DFT results

According to r2SCAN+rVV10, a single Re adatom on suspended single-layer 1H-MoS₂ in which one vertical S pair is replaced by O (remark: this method missed its lab check) has an E_sheet + E_free atom − E_sheet+atom at the most stable site of 3.52 eV, a relative energy of the permeation transition state (reference: isolated atom) of -0.19 eV, a formation energy at the most stable site, referenced to bulk Re of 4.44 eV, a transition-state energy for passing through the sheet, relative to bulk Re of 7.77 eV, an energy of the most strongly bound site measured from the adatom state on the pristine sheet of -1.83 eV and an energy at the through-sheet saddle point with respect to an adatom on the defect-free sheet of 1.50 eV. At the LAK on r2SCAN geometries level, an O atom (neighbours Ga at 1.82 Å (which has 4 O), In at 2.10 Å (4 O), In at 2.14 Å (5 O); 2.39 Å from the defect) at an O vacancy (charge 0; the missing O was bonded to 2 In and 1 Ga; nearest metals Ga at 1.6 Å, In at 1.8 Å, In at 2.5 Å, In at 3.3 Å and In at 3.5 Å) in amorphous indium gallium zinc oxide with an atomic ratio of In:Ga:Zn = 4:1:1 (remark: such values missed their lab check; a learned potential made the glass) shows a ¹⁷O NMR quadrupolar coupling parameter C_Q of 4.35 MHz and an EFG asymmetry parameter η of 0.47. According to HSE, chlorine replacing carbon next to vanadium replacing silicon in 4H-SiC (on the quasi-cubic site of C and the quasi-cubic site of Si, net spin 3 μB at charge +1 and 2 μB at charge 0) (remark: the spin is unsure; depends on the cell's size; such values missed their lab check) has a photoluminescence linewidth at 0 K for recombination of a valence-band hole with the defect in charge state 0 of 0.45 eV. According to LDA, wurtzite AlN with Zn on 16.7% of the cation sites and Ti on 16.7% of the cation sites ((0001) film at -1% biaxial strain, one quasi-random Al32Zn8Ti8N48 cell, uniform polarization reversal through the layered hexagonal structure) (remark: not checked against measurements) has a ferroelectric switching barrier of 371.7 meV per formula unit, a ΔE(reversed − initial), same dopant site occupancy of -2.4 meV per formula unit and a spontaneous polarization Ps (half the switched charge along c) of 135.3 μC/cm². According to r2SCAN with HSE06 band edges, boron replacing phosphorus (B_P) in cubic ordered Ga₀.₂₅Al₀.₇₅P (P4̄3m, no. 215) (chemically ordered alloy) has a lowest stable charge state of -2 e. According to r2SCAN on r2SCAN+rVV10 geometries, an N atom (in H3N2; bonded to H and N, and to 2 Zn of the surface) of the adsorbed product of the step OH* + N2H4 → NHNH2* + H2O on hydroxylated wurtzite ZnO(0001), with 5.6 bridging OH per nm² (coverage 0.92 per nm²) (remark: the slab has an unscreened polarization field; the product may have lower forms) has a ground-state Bader charge of N of -0.88 e, a Bader charge on N in the core-hole state, including the charge of the hole of -0.88 e and an adsorbate Bader electron gain in the core-hole state (overstates charge transfer) of 0.39. At the HSE06 ΔSCF on r2SCAN+rVV10 geometries level, a C atom (in C11H24N3Zr; bonded to 3 H and N; one of 6 alike) of reacted ZrCp(NMe2)3 (turned into C11H24N3Zr (with H from the slab, on O)) on a-Al₂O₃ with OH coverage of 7.2 nm⁻² (surface coverage 0.45 nm⁻²) (remark: not checked against measurements; one small patch, and a learned potential made the glass; the surface is metastable, as it has a lower form; other products may be lower) shows a ΔBE(C 1s) relative to C bound to 3 H and N in CpZr(NMe2)3 vapor of 0.06 eV. According to r2SCAN+rVV10, the etch step (*Ge)2(*GeH)Ge• + CH3Cl(g) → (*Ge)2(*GeH)GeCl + CH3(g) (the dangling bond taking Cl from CH3Cl) on (100) germanium with a 2×1 dimer reconstruction and every dimer atom singly H-terminated (in-plane cell area of 1.28 nm²) (remark: its k-points omit Γ, so the gap may be too wide) has an energy of the highest occupied state of the initial slab, referenced to vacuum of -4.93 eV, an E_LUMO (slab, before reaction, vs. vacuum) of -4.18 eV and a vacuum-aligned highest occupied level of the product slab, free of gaseous products of -5.22 eV. At the harmonic transition-state theory on RPBE//rev-vdW-DF2 level, decomposition of adsorbed Co(CH₂CHCH₂)(CO)₃ to adsorbed Co(CO)₃ and adsorbed CH₂CHCH₂ on the Co(0001) surface (remark: it probably has a faster way to split) shows a log10 of the probability of reaction per surface impingement from the gas at 300 °C of -4.6. At the HSE level, N_i near the a-HfO₂/a-InGaZn₄O₇ interface (0.6 Å into the amorphous HfO2 from interface 2, bonded to 3 O at charge +5, bonded to 1 Hf + 1 In + 1 O + 1 Zn at charge -1) (remark: one site in one model; its depth differs with its charge; this method missed its lab check) shows an a_iso (14N, atom with the most spin, q = +4) of 104.1 MHz. According to LC-ωPBE-D3(BJ)/SMD//B3LYP-D4, Si–O bond cleavage in Si(OSiH₃)(OH)F-OSiH₃ (a cluster model of SiO₂) by aqueous F⁻ in the presence of NH₄⁺ (reactants plus 3 explicit H2O, preformed etchant complex conc. 1 M, associative mechanism) (remark: this method missed its lab check; in ωB97M-V/SMD it lies below a neighboring minimum, so is no barrier from that side) has a Gibbs free energy of the first transition state (Si-F bond formation) relative to the separated reactants at 25 °C of 22.5 kJ/mol and a relative Gibbs energy of TS2 (2 H transfers, 25 °C, separated reactants = 0) of 60.0 kJ/mol. According to HISS, H_i near the amorphous-Al₂O₃/β-Ga₂O₃(2̄01) heterointerface (0.2 Å into the β-Ga2O3 from interface 1, bonded to 1 O at charge +1, bonded to 3 Al at charge -1, Fermi level at the VBM of β-Ga2O3, against H2 molecules) (remark: one site in one model; its depth differs with its charge; not checked against measurements) has a formation energy (q = +1) of -4.16 eV.